Computed values

## Ni3Pt, (111)-oriented slab, ≈8 Å thick, Pt → Mn substitution at the outermost Pt sites
PBE results
net magnetic moment: 1.0 μB per atom

## PdCo(100) surface (Pmmn), thickness t = 6.6 Å
PBEsol results
work function: 4.6 eV

## GeSnSiN4 (Pm)
PBEsol results
remark: doubtful
hole mass (harmonic mean over directions): 1.766 m_e

## In2MgSb (Cm)
PBEsol results
formation energy: -0.1 eV per atom

## Ta5Si3 (Fmmm), neutral tantalum-site vacancy (VTa) (4-fold site), silicon-rich, 32 atoms/cell
r²SCAN results
formation energy: 1.7 eV

## cubic diamond (C), (111) facet, H-terminated 10.3 Å slab
RPBE+D3 results
ionization potential: 3.5 eV

## Al2InScO6 (R3), hafnium-on-scandium substitution (HfSc), 1 of 4 replaced
PBE results
lattice constant a: 5.180 Å
lattice constant c: 13.41 Å
mean distance from the doped site to its 6 nearest neighbours: 2.126 Å
change in volume per atom: 0.866 %

## TiHfW2O8 (Cmm2)
PBE results
density: 8.581 g/cm³
mean distance to the nearest neighbour: 1.984 Å
lattice constant a: 6.859 Å
lattice constant b: 6.887 Å
lattice constant c: 5.916 Å
mean distance from Ti to its 6 nearest neighbours: 2.063 Å